{"formula": "(010) Be2 Mg1 S3 surface", "sg": "Cc", "case": "5.5 Å film", "xc": "LAK", "remark": "doubtful: it includes the strain energy of another functional's geometry", "surface energy [J/m2]": 0.69}
{"formula": "Ga2 V1 Zn1", "sg": "I-4m2", "xc": "DFT-PBEsol", "lattice constant a [Å]": 3.627, "lattice constant c [Å]": 8.541, "density [g/cm³]": 7.561, "mean distance to the nearest neighbour [Å]": 2.565, "shortest distance between two atoms [Å]": 2.565}
{"formula": "γ-Li3PS4", "case": "nitrogen dopant on a sulfur site (NS) (site 2 of 3), 1 in 16", "xc": "DFT-HSE06", "lattice constant a [Å]": 7.608, "lattice constant b [Å]": 6.615, "lattice constant c [Å]": 6.075, "mean distance from the doped site to its nearest neighbour [Å]": 1.623, "change in volume per atom [%]": -2.851}
{"formula": "Co2 Ni3 Si10", "sg": "I4/mmm", "xc": "DFT-PBEsol", "density of states within about 0.4 eV of the Fermi level [states/eV per atom]": 0.179}